DFT results

formula	system	functional	remark	result
hydrogen-occupied oxygen vacancy (one H) in a-In-Ga-Zn-O, metal atomic ratio In:Ga:Zn = 2:1:3	EF = EC, 19 sampled sites capable of trapping electrons	DD-PBE0	a learned potential made the glass; not checked against measurements	proportion of sites with equilibrium charge state +1 95 %; proportion of sites with equilibrium charge state -1 5 %
low-density amorphous InGaZnO4 (mass density 4.75 g/cm³) containing an H_i defect	EF = EC, 32 sampled sites capable of trapping electrons	HISS	a learned potential made the glass	proportion of sites with equilibrium charge state +1 69 %; proportion of sites with equilibrium charge state -1 31 %
H at an O vacancy site in amorphous In Ga oxide with In and Ga in the atomic ratio 1:2	EF = EC, 24 sampled sites capable of trapping electrons	HISS	a learned potential made the glass; not checked against measurements	proportion of sites with equilibrium charge state +1 71 %; proportion of sites with equilibrium charge state -1 29 %
hydrogen-occupied oxygen vacancy (one H) in a-In-Ga-Zn-O, metal atomic ratio In:Ga:Zn = 1:3:6	EF = EC, 24 sampled sites capable of trapping electrons	r2SCAN meta-GGA	a learned potential made the glass; not checked against measurements	proportion of sites with equilibrium charge state +1 100 %
H interstitial in 1:3:2 (In:Ga:Zn) amorphous In-Ga-Zn oxide	EF = EC, 32 sampled sites capable of trapping electrons	HISS	a learned potential made the glass	proportion of sites with equilibrium charge state +1 75 %; proportion of sites with equilibrium charge state -1 25 %
interstitial H in amorphous In-Ga-Zn oxide (In:Ga:Zn = 2:3:1)	32 sampled sites that can trap electrons, Fermi level at the conduction band minimum	HSE06 hybrid DFT	a learned potential made the glass	proportion of sites with equilibrium charge state +1 100 %
H interstitial in 2:1:1 (In:Ga:Zn) amorphous In-Ga-Zn oxide	EF = EC, 32 sampled sites capable of trapping electrons	HISS	a learned potential made the glass	proportion of sites with equilibrium charge state +1 94 %; proportion of sites with equilibrium charge state -1 6 %